Computed values

| crystal | symmetry | method | width of the hyperbolic range of photon energy [eV] | chroma C* | lightness L* | redness a* | yellowness b* | least plasma energy over polarisations [eV] |
|---|---|---|---|---|---|---|---|---|
| Mn3Fe2Ge3 | P63/mcm, No. 193 | r²SCAN | 0.00 | 3 | 77 | 1 | 3 | 2.88 |
| Ta2Zn3Al14Ge | P21/m, No. 11 | r²SCAN | 0.00 | 1 | 89 | 0.00 | 1 | 2.08 |